First-principles data

With GGA-PBE, we obtain for WHfO₅ [Pmn2₁, #31] an a of 3.861 Å, a unit-cell parameter b of 3.947 Å, a unit-cell edge length c of 13.35 Å, a density ρ of 7.223 g/cc, a mean nearest-neighbour distance of 1.903 Å and a d_min(W–first shell) of 1.780 Å.

Calculations on In₃GaSbBi₃ [Pmm2, #25] (+1% uniaxial strain along [100]) with GGA-PBEsol yield an a of 4.865 Å, a unit-cell parameter b of 4.808 Å, a unit-cell edge length c of 9.538 Å, a density ρ of 8.656 g/cc, a mean nearest-neighbour distance of 3.056 Å and a d_min(Bi–first shell) of 3.057 Å.